Simulation summary

Li₂CoO₃ in C2/m, No. 12; r2SCAN+U+rVV10; volume: 8 Å³ per atom
Na3Ni2SbO6 in C2/m; DFT (r2SCAN); volume: 11 Å³ per atom